InTlCl₆ [C2], -3.6% (001) biaxial strain
functional: HSE06+BSE
electron–hole binding energy of the lowest direct excitonic state: 1.268 eV
energy of the lowest optically active exciton: 2.835 eV
RI at 589 nm (incl. excitons): 2.066

Freon 13 [Cmc2₁]
functional: HSE06+BSE
electron–hole binding energy of the lowest direct excitonic state: 4.340 eV
energy of the lowest optically active exciton: 6.761 eV
RI at 589 nm (incl. excitons): 1.493

C6H16ClN [P31c], at 0.5 GPa
functional: HSE06+BSE
electron–hole binding energy of the lowest direct excitonic state: 1.512 eV
energy of the lowest optically active exciton: 6.015 eV
RI at 589 nm (incl. excitons): 1.697

strontium hexafluorozirconate [Fm3̄m]
functional: HSE06+BSE
electron–hole binding energy of the lowest direct excitonic state: 3.903 eV
energy of the lowest optically active exciton: 6.085 eV
RI at 589 nm (incl. excitons): 1.443